| Compound | Space group | Method | Result |
|---|---|---|---|
| Bi₇AsO₁₂ | Pm | r²SCAN | density ρ 8.52 g/cm³; cohesive energy 3.89 eV/atom |
| Ni4Al7Se2 | R-3m | r²SCAN | density ρ 4.54 g/cm³; ΔE vs. competing phases 126 meV/atom; cohesive energy 4.37 eV/atom; density of states at the Fermi energy 0.39 per eV per atom |
| Y2SeS2 | Ibca | r2SCAN+rVV10 | density ρ 4.03 g/cm³; ΔE vs. competing phases 25 meV/atom; cohesive energy 5.83 eV/atom |
| Nb₂Se | P4/nmm | vdW-DF-cx | density ρ 7.93 g/cm³; ΔE vs. competing phases 14 meV/atom; density of states at the Fermi energy 0.64 per eV per atom |
| K2PbSnBr2Cl4 | P21/c | r2SCAN+rVV10 | density ρ 3.68 g/cm³; ΔE vs. competing phases 38 meV/atom; cohesive energy 3.25 eV/atom |
| CsZr2I5 | P-1 | r2SCAN+rVV10 | density ρ 5.18 g/cm³; ΔE vs. competing phases 44 meV/atom; cohesive energy 3.69 eV/atom |
| KBa2AlO4 | P213 | r²SCAN | density ρ 4.75 g/cm³; cohesive energy 5.24 eV/atom |
| Sn₂Si₅O₁₂ | I4̄2m | r²SCAN | density ρ 2.64 g/cm³; ΔE vs. competing phases 132 meV/atom; cohesive energy 5.91 eV/atom |
| WTa₂N₃ | P6̄2m | r²SCAN | density ρ 14.52 g/cm³; ΔE vs. competing phases 76 meV/atom; cohesive energy 7.37 eV/atom; density of states at the Fermi energy 0.46 per eV per atom |
| CsSi₂BO₆ | I4₁/acd | r²SCAN | density ρ 3.57 g/cm³; ΔE vs. competing phases -35 meV/atom; cohesive energy 6.18 eV/atom |
| Ir₂CsB₂ | I4/mmm | r2SCAN+rVV10 | density ρ 9.86 g/cm³; ΔE vs. competing phases 551 meV/atom; cohesive energy 5.42 eV/atom; density of states at the Fermi energy 0.31 per eV per atom |
| TiCaTeO₆ | Pna2₁ | r²SCAN | density ρ 4.87 g/cm³; ΔE vs. competing phases -30 meV/atom; cohesive energy 5.35 eV/atom |